We ran PBEsol ΔSCF on r2SCAN geometries on an O atom (bonded to 2 Ti at 2.22 to 2.26 Å, 2 Hf at 2.26 Å and 1 La at 2.44 Å; bonded to the added La; 1.6 Å into the orthorhombic Hf0.5Zr0.5O2 from the electrode's outer plane that the polarization points towards) at La on Ti's site (0.3 Å outside the electrode's outer plane that the polarization points towards) in a stack of orthorhombic-phase Hf₀.₅Zr₀.₅O₂ with TiN(111) top and bottom electrodes and 5.6 O atoms added per nm² (remark: atoms' shifts narrowly missed their lab check; one small model of the interface; the oxide has a head-to-head domain wall; the shift's zero is unsure by a few tenths of an eV) and found that its core-level O 1s binding-energy shift (relative to the mean line 3 to 5.5 Å from the metal in the orthorhombic Hf0.5Zr0.5O2 without the defect) is -0.58 eV, its initial-state part of the O 1s shift (relative to the mean line 3 to 5.5 Å from the metal in the orthorhombic Hf0.5Zr0.5O2 without the defect) is 0.03 eV and its final-state (screening) part of the O 1s shift (relative to the mean line 3 to 5.5 Å from the metal in the orthorhombic Hf0.5Zr0.5O2 without the defect) is -0.61 eV.

When the Y–vacancy complex (Y(Hf)–Va(O)) in zircon-type hafnium(IV) silicate (charge -1, atom: O with 1 Si at 1.61 Å, 1 Hf at 2.18 Å and 1 Y at 2.24 Å, 2.2 Å from the defect) is calculated with HSE06 ΔSCF on r2SCAN geometries (remark: such values missed their lab check), the core-level O 1s binding-energy shift (relative to the perfect crystal) is -0.67 eV.

We ran HSE06 ΔSCF on r2SCAN geometries on an O atom (neighbours In at 2.10 Å (which has 3 O), In at 2.10 Å (5 O), In at 2.24 Å (6 O); 2.3 Å from the defect) at an O vacancy (charge 0; the missing O was bonded to 4 In; nearest metals In at 1.4 Å, In at 2.0 Å, In at 2.4 Å, In at 2.8 Å and Zn at 3.7 Å) in a-In-Zn-O (cation ratio In:Zn = 2:1) (remark: not checked against measurements; a learned potential made the glass) and found that its core-level O 1s binding-energy shift (relative to its element's mean in the defect-free film) is -0.17 eV.

We ran HSE06 ΔSCF on r2SCAN geometries on an O atom (neighbours Ga at 1.87 Å (which has 4 O), Ga at 1.90 Å (5 O), Ga at 2.15 Å (3 O); 3.08 Å from the defect) at an O vacancy holding one H (charge -1; as H on metal; the missing O was bonded to 3 Ga; nearest metals Ga at 1.8 Å, Ga at 1.8 Å, Ga at 2.0 Å, Ga at 3.3 Å and Ga at 3.6 Å) in amorphous In-Ga oxide (In:Ga = 1:5) (remark: not checked against measurements; a learned potential made the glass; metals trap two of the electrons, and in HSE06 such forms are almost never as stable as charge +1; without the cell's charged background, about 0.2 eV higher per unit of positive charge) and found that its core-level O 1s binding-energy shift (relative to its element's mean in the defect-free film) is -0.15 eV.

When a surface O atom (bonded to 3 La, and to Hf of the adsorbate; 0.5 Å above the adsorbate-free surface's top heavy atom) beside intact adsorbed HfCp(NMe2)3 on clean hexagonal La₂O₃(0001) (θ = 0.83 nm⁻²) is calculated with r2SCAN ΔSCF on r2SCAN+rVV10 geometries (remark: its lab check passed, but had no case like this; the substrate's O line converged slowly; a little less sure, as it converged slowly), the core-level O 1s binding-energy shift (relative to the substrate's own line) is 0.72 eV and the final-state (screening) part of the O 1s shift (relative to the substrate's own line) is 0.16 eV.

We ran r2SCAN ΔSCF on r2SCAN+rVV10 geometries on an O atom (in Cl2HHfO; bonded to H and Hf, and to Ga of the surface; donating an H bond to O) of the adsorbed product of the step O-HfCl3* + H2O → O-HfCl2(OH)* + HCl (earlier: HfCl4 binds at O-H and loses Cl as HCl) on OH-terminated amorphous InGaZnO₄ (6.9 OH nm⁻²) (θ = 0.86 nm⁻²) (remark: not checked against measurements; one small patch, and a learned potential made the glass; the surface is metastable, as it has a lower form; the product may have lower forms) and found that its core-level O 1s binding-energy shift (relative to O bonded to 2 H in gaseous H2O) is -4.02 eV, its initial-state part of the O 1s shift (relative to O bonded to 2 H in gaseous H2O) is -0.71 eV and its final-state (screening) part of the O 1s shift (relative to O bonded to 2 H in gaseous H2O) is -3.31 eV.

We ran LAK ΔSCF on r2SCAN geometries on an O atom (neighbours Ga at 1.92 Å (which has 3 O), Zn at 1.92 Å (4 O), Zn at 2.11 Å (4 O), Zn at 2.16 Å (5 O); 2.72 Å from the defect) at an O vacancy holding one H (charge -1; as H on metal; the missing O was bonded to 1 Ga and 2 Zn; nearest metals Ga at 1.5 Å, Zn at 1.5 Å, Zn at 1.9 Å, Zn at 3.1 Å and Zn at 3.2 Å) in a-Ga-Zn-O (cation ratio Ga:Zn = 1:5) (remark: not checked against measurements; a learned potential made the glass; it may ionize in a larger cell; metals trap two of the electrons, and in HSE06 such forms are almost never as stable as charge +1; without the cell's charged background, about 0.2 eV higher per unit of positive charge) and found that its core-level O 1s binding-energy shift (relative to its element's mean in the defect-free film) is -0.43 eV.

When an O atom (bonded to 1 Zn at 1.99 Å and 3 In at 2.15 to 2.22 Å; 3.2 Å from the defect's centre; 3.0 Å into the amorphous InGaZnO4 from the interface) at an O vacancy with added N (charge +1; 0.1 Å into the amorphous InGaZnO4 from the interface) in a stack of amorphous Al2O3 on amorphous InGaZnO4 is calculated with PBEsol ΔSCF on HSE06 geometries (remark: atoms' shifts narrowly missed their lab check; one small model of the interface; includes a wider rearrangement of the stack), the core-level O 1s binding-energy shift (relative to the same atom without the defect) is 0.11 eV, the initial-state part of the O 1s shift (relative to the same atom without the defect) is 0.21 eV and the final-state (screening) part of the O 1s shift (relative to the same atom without the defect) is -0.10 eV.

We ran RPBE ΔSCF on r2SCAN+rVV10 geometries on an O atom (bonded to C; one of 4 alike) of intact adsorbed Mo(CO)6 on pristine copper (100) substrate (θ = 0.99 nm⁻²) (remark: not checked against measurements; at best metastable, as a reacted form is lower) and found that its core-level O 1s binding-energy shift (relative to O bonded to C in gaseous hexacarbonylmolybdenum, after adding the adsorbate-free surface's work function) is -2.53 eV.

When an O atom (of a hydroxyl; neighbours In at 2.04 Å (which has 6 O), In at 2.10 Å (6 O); H at 1.025 Å; 1.02 Å from the defect) at interstitial H (charge -1; as a hydroxyl; nearest metals Zn at 2.5 Å, In at 2.5 Å, In at 2.7 Å, In at 2.8 Å and In at 3.0 Å) in amorphous In-Ga-Zn oxide (In:Ga:Zn = 4:1:1) is calculated with HSE06 ΔSCF on r2SCAN geometries (remark: a learned potential made the glass; metals trap two of the electrons, and in HSE06 such forms are almost never as stable as charge +1; includes a lasting rearrangement of the glass; without the cell's charged background, about 0.2 eV higher per unit of positive charge), the core-level O 1s binding-energy shift (relative to its element's mean in the defect-free film) is 0.46 eV.

We ran r2SCAN ΔSCF on an O atom (neighbours Zn at 1.89 Å (which has 3 O), Zn at 1.99 Å (4 O), Zn at 2.10 Å (6 O), In at 2.19 Å (6 O); 2.65 Å from the defect) at an O vacancy (charge 0; the missing O was bonded to 1 In and 3 Zn; nearest metals In at 1.9 Å, Zn at 2.0 Å, Zn at 2.3 Å, Zn at 2.4 Å and In at 2.9 Å) in a-In-Zn-O (cation ratio In:Zn = 1:1) (remark: not checked against measurements; a learned potential made the glass; it may ionize in a larger cell) and found that its core-level O 1s binding-energy shift (relative to its element's mean in the defect-free film) is 0.08 eV.

We ran HSE06 ΔSCF on r2SCAN geometries on an O atom (neighbours Ga at 1.82 Å (which has 4 O), Ga at 1.86 Å (4 O), In at 2.42 Å (5 O); 2.65 Å from the defect) at an O vacancy holding one H (charge -1; as H on metal; the missing O was bonded to 2 In, 1 Ga and 1 Zn; nearest metals Zn at 1.9 Å, In at 2.3 Å, In at 2.3 Å, Ga at 2.5 Å and In at 3.4 Å) in amorphous multicomponent oxide with In, Ga and Zn cations in a mole ratio of 1:2:1 (remark: not checked against measurements; a learned potential made the glass; it may ionize in a larger cell; metals trap two of the electrons, and in HSE06 such forms are almost never as stable as charge +1; without the cell's charged background, about 0.2 eV higher per unit of positive charge) and found that its core-level O 1s binding-energy shift (relative to its element's mean in the defect-free film) is -0.43 eV.

We ran PBEsol ΔSCF on r2SCAN geometries on the Li–H complex (Li(Ga)–Hᵢ) in monoclinic gallium sesquioxide (charge -1, on the Ga site with 4 O at 1.84 to 1.87 Å, atom: O with 2 Ga at 1.78 to 1.84 Å and 1 Li at 1.82 Å, 1.8 Å from the defect) (remark: such values missed their lab check) and found that its core-level O 1s binding-energy shift (relative to the same site in the perfect crystal) is -1.62 eV and its core-level O 1s binding-energy shift (relative to the mean over O's sites in the perfect crystal) is -1.51 eV.

When an O atom (bonded to 1 Si at 1.65 Å and 2 Ga at 1.91 to 2.19 Å; 4.8 Å from the defect's centre; 0.8 Å into the amorphous SiO2 from the interface) at an N vacancy (charge +3; 3.4 Å into the GaN from the interface) in a stack of SiO2 on GaN(1-100) is calculated with HSE06 ΔSCF (remark: atoms' shifts narrowly missed their lab check; one small model of the interface; not converged with the cell's size), the core-level O 1s binding-energy shift (relative to the mean line inside the amorphous SiO2 without the defect) is 0.72 eV.

When an O atom (bonded to 3 Al at 1.80 to 2.01 Å; 5.1 Å from the defect's centre; 3.2 Å into the amorphous Al2O3 from the interface) at an O vacancy (charge +2; 1.2 Å into the amorphous Al2O3 from the interface) in a stack of amorphous InGa₃Zn₂O₈ capped with amorphous Al₂O₃ is calculated with HSE06 ΔSCF (remark: atoms' shifts narrowly missed their lab check; one small model of the interface; includes a wider rearrangement of the stack; atoms move off their sites), the core-level O 1s binding-energy shift (relative to the same atom without the defect) is 0.98 eV.

When an O atom (bonded to 2 Zn at 1.88 Å and 1 In at 2.09 Å; 2.9 Å from the defect's centre; 1.2 Å into the amorphous InGaZnO4 from the interface) at an O vacancy with added H (charge +1; 0.1 Å into the amorphous SiO2 from the interface) in a stack of SiO₂ on InGaZnO₄ (both amorphous, model 2) is calculated with PBEsol ΔSCF on HSE06 geometries (remark: atoms' shifts narrowly missed their lab check; one small model of the interface; includes a wider rearrangement of the stack), the core-level O 1s binding-energy shift (relative to the mean line inside the amorphous InGaZnO4 without the defect) is -0.21 eV, the initial-state part of the O 1s shift (relative to the mean line inside the amorphous InGaZnO4 without the defect) is -0.29 eV and the final-state (screening) part of the O 1s shift (relative to the mean line inside the amorphous InGaZnO4 without the defect) is 0.08 eV.

When an O atom (neighbours Zn at 1.92 Å (which has 4 O), Zn at 1.93 Å (4 O), Zn at 2.02 Å (3 O), Zn at 2.06 Å (5 O); 3.53 Å from the defect) at an O vacancy (charge 0; the missing O was bonded to 1 Ga and 3 Zn; nearest metals Zn at 1.7 Å, Zn at 1.8 Å, Zn at 1.9 Å, Ga at 3.0 Å and Zn at 3.2 Å) in amorphous Ga-Zn oxide (Ga:Zn = 1:2) is calculated with LAK ΔSCF on r2SCAN geometries (remark: not checked against measurements; a learned potential made the glass; includes a lasting rearrangement of the glass), the core-level O 1s binding-energy shift (relative to its element's mean in the defect-free film) is -0.81 eV.

We ran PBEsol ΔSCF on r2SCAN geometries on La on Zr's site next to P on Si's site in ZrSiO4 (I41/amd) (charge -2, atom: O with 1 P at 1.57 Å, 1 Zr at 2.25 Å and 1 La at 2.35 Å, 1.5 Å from the defect) (remark: such values missed their lab check) and found that its core-level O 1s binding-energy shift (relative to the perfect crystal) is -0.46 eV.

When an O atom (bonded to 1 H at 0.96 Å and 2 Al at 1.79 to 1.81 Å; bonded to the added H; 4.3 Å into the amorphous Al2O3 from the interface) at an O vacancy with added 2 H (charge +2; 1.4 Å into the amorphous Al2O3 from the interface) in a stack of amorphous InGaZn₄O₇ capped with amorphous Al₂O₃ is calculated with HSE06 ΔSCF (remark: atoms' shifts narrowly missed their lab check; one small model of the interface; includes a wider rearrangement of the stack), the core-level O 1s binding-energy shift (relative to the mean line inside the amorphous Al2O3 without the defect) is 1.87 eV.

When an O atom (neighbours Ga at 1.86 Å (which has 4 O), Ga at 1.86 Å (4 O), Ga at 1.90 Å (4 O)) in amorphous Ga-Zn oxide (Ga:Zn = 5:1) (defect-free, quenched sample 7) is calculated with HSE06 ΔSCF on r2SCAN geometries (remark: not checked against measurements; a learned potential made the glass), the core-level O 1s binding-energy shift (relative to its element's mean in the defect-free film) is 0.19 eV.

When an O atom (bonded to 1 Al at 1.80 Å, 1 Ga at 2.00 Å and 1 In at 2.14 Å; 5.0 Å from the defect's centre; 0.1 Å into the amorphous Al2O3 from the interface) at an O vacancy (charge 0; at the interface) in a stack of Al₂O₃/cation-terminated In₀.₅Ga₀.₅As(001) is calculated with PBEsol ΔSCF on HSE06 geometries (remark: atoms' shifts narrowly missed their lab check; one small model of the interface; the alloy is an ordered stand-in; includes a wider rearrangement of the stack; its carriers may lie in a trap of the stack's own; atoms move off their sites), the core-level O 1s binding-energy shift (relative to the same atom without the defect) is 0.85 eV, the initial-state part of the O 1s shift (relative to the same atom without the defect) is 1.01 eV and the final-state (screening) part of the O 1s shift (relative to the same atom without the defect) is -0.16 eV.

When the N–H complex (N(O)–Hᵢ) in alpha-quartz germanium(IV) oxide (P3₁21, No. 152) (charge 0, atom: O with 2 Ge at 1.76 to 1.77 Å, 2.2 Å from the defect) is calculated with PBEsol ΔSCF on r2SCAN geometries (remark: such values missed their lab check), the core-level O 1s binding-energy shift (relative to the perfect crystal) is 0.14 eV.

We ran HSE06 ΔSCF on r2SCAN geometries on an O atom (neighbours In at 2.11 Å (which has 5 O), In at 2.17 Å (5 O), In at 2.17 Å (6 O), In at 2.18 Å (6 O)) in amorphous multicomponent oxide with In, Ga and Zn cations in a mole ratio of 10:1:1 (pristine, quenched model 6) (remark: not checked against measurements; a learned potential made the glass) and found that its core-level O 1s binding-energy shift (relative to its element's mean in the defect-free film) is 0.31 eV.

When the O atom (of those within 4 Å) whose 1s level changes most at an O vacancy holding one H (charge +1) in a-In-Ga-O (cation ratio In:Ga = 2:1) is calculated with r2SCAN ΔSCF (remark: not checked against measurements; a learned potential made the glass; without the cell's charged background, about 0.2 eV higher per unit of positive charge; some sites aren't minima in HSE06; some sites include a lasting rearrangement of the glass), the core-level O 1s binding-energy shift (relative to its element's mean in the defect-free film, mean over the 3 sites where it's bonded to 4 In) is 0.27 eV.

When an O atom (bonded to 1 Si at 1.61 Å and 1 Zr at 1.94 Å with an angle of 136°; 2.8 Å from the defect's centre; 0.4 Å into the amorphous SiO2 from the interface) at an O vacancy (charge 0; 0.3 Å into the amorphous Hf0.5Zr0.5O2 from the interface) in a stack of amorphous SiO₂ capped with amorphous Hf₀.₅Zr₀.₅O₂ is calculated with PBEsol ΔSCF on HSE06 geometries (remark: atoms' shifts narrowly missed their lab check; one small model of the interface; includes this model's interface dipole), the core-level O 1s binding-energy shift (relative to the mean line inside the amorphous Hf0.5Zr0.5O2 without the defect) is 0.13 eV, the initial-state part of the O 1s shift (relative to the mean line inside the amorphous Hf0.5Zr0.5O2 without the defect) is -0.55 eV and the final-state (screening) part of the O 1s shift (relative to the mean line inside the amorphous Hf0.5Zr0.5O2 without the defect) is 0.68 eV.

When an O atom (bonded to S and Zn of the surface; O-surface S 1.51 Å, O-surface Zn 1.96 Å; one of 2 alike) of reacted O3 (split into 3 × O (on S and Zn)) on bare zinc-blende ZnS(110) (θ = 0.82 nm⁻²) is calculated with r2SCAN ΔSCF on r2SCAN+rVV10 geometries (remark: not checked against measurements; other products may be lower), the core-level O 1s binding-energy shift (relative to O bonded to O in gaseous O3) is -5.18 eV, the initial-state part of the O 1s shift (relative to O bonded to O in gaseous O3) is -2.86 eV and the final-state (screening) part of the O 1s shift (relative to O bonded to O in gaseous O3) is -2.32 eV.

We ran PBEsol ΔSCF on HSE06 geometries on an O atom (bonded to 2 Si at 1.62 to 1.63 Å with an angle of 146°; 2.3 Å from the defect's centre; 4.5 Å into the amorphous SiO2 from the interface) at an O vacancy (charge 0; 5.6 Å into the amorphous SiO2 from the interface) in a stack of SiO2 on Si(001) (model 3) (remark: atoms' shifts narrowly missed their lab check; one small model of the interface) and found that its core-level O 1s binding-energy shift (relative to the same atom without the defect) is -0.09 eV, its initial-state part of the O 1s shift (relative to the same atom without the defect) is 0.16 eV and its final-state (screening) part of the O 1s shift (relative to the same atom without the defect) is -0.25 eV.

We ran HSE06 ΔSCF on r2SCAN geometries on the O atom (of those within 4 Å) whose 1s level changes most at interstitial H (charge -1) in a-Ga-Zn-O (cation ratio Ga:Zn = 1:1) (remark: not checked against measurements; a learned potential made the glass; without the cell's charged background, about 0.2 eV higher per unit of positive charge; some sites aren't minima in HSE06; some sites include a lasting rearrangement of the glass; most sites probably have a lower form) and found that its core-level O 1s binding-energy shift (relative to its element's mean in the defect-free film, mean over 34 sites) is -0.40 eV, its core-level O 1s binding-energy shift (relative to its element's mean in the defect-free film, lowest of 34 sites) is -1.42 eV, its core-level O 1s binding-energy shift (relative to its element's mean in the defect-free film, highest of 34 sites) is 0.62 eV, its core-level O 1s binding-energy shift (relative to its element's mean in the defect-free film, mean over the 9 sites where it's bonded to 2 Ga and 1 Zn) is -0.43 eV, its core-level O 1s binding-energy shift (relative to its element's mean in the defect-free film, mean over the 6 sites where it's bonded to 2 Ga and 2 Zn) is -0.32 eV and its core-level O 1s binding-energy shift (relative to its element's mean in the defect-free film, mean over the 8 sites where it's bonded to 1 Ga and 2 Zn) is -0.75 eV.

We ran r2SCAN ΔSCF on an O atom (bonded to 2 Hf at 2.10 to 2.11 Å and 2 Mo at 2.12 to 2.18 Å; 2.6 Å from the defect's centre; 1.7 Å into the monoclinic HfO2(010) from the electrode's outer plane) at interstitial O (1.5 Å outside the electrode's outer plane) in a stack of monoclinic HfO2(010) between Mo(110) electrodes with 5.6 more O per nm² (remark: atoms' shifts narrowly missed their lab check; one small model of the interface; the shift's zero is unsure by a few tenths of an eV) and found that its core-level O 1s binding-energy shift (relative to the mean line 3 to 5.5 Å from the metal in the monoclinic HfO2(010) without the defect) is -0.48 eV.

When an O atom (neighbours Ga at 1.88 Å (which has 4 O), In at 2.08 Å (5 O), Zn at 2.16 Å (4 O), In at 2.28 Å (6 O); 2.06 Å from the defect) at an O vacancy (charge +2; the missing O was bonded to 1 In, 1 Ga and 1 Zn; nearest metals Zn at 1.8 Å, Ga at 2.0 Å, In at 2.6 Å, In at 3.3 Å and In at 3.4 Å) in amorphous multicomponent oxide with In, Ga and Zn cations in a mole ratio of 3:1:2 is calculated with LAK ΔSCF on r2SCAN geometries (remark: not checked against measurements; a learned potential made the glass; the structure isn't a minimum in HSE06; without the cell's charged background, about 0.2 eV higher per unit of positive charge), the core-level O 1s binding-energy shift (relative to its element's mean in the defect-free film) is 0.56 eV.

We ran LAK ΔSCF on r2SCAN geometries on an O atom (neighbours Ga at 1.83 Å (which has 4 O), Ga at 1.86 Å (5 O), In at 2.16 Å (6 O)) in a-In-Ga-O (cation ratio In:Ga = 1:1) (pristine, quenched model 6) (remark: not checked against measurements; a learned potential made the glass) and found that its core-level O 1s binding-energy shift (relative to its element's mean in the defect-free film) is 0.35 eV.

We ran PBEsol ΔSCF on r2SCAN+rVV10 geometries on an O atom (bonded to N, and to W of the surface) of intact adsorbed N2O on pristine tungsten (110) substrate (θ = 0.88 nm⁻²) (remark: not checked against measurements; at best metastable, as a reacted form is lower) and found that its core-level O 1s binding-energy shift (relative to O bonded to N in gaseous N2O, after adding the adsorbate-free surface's work function) is -6.03 eV.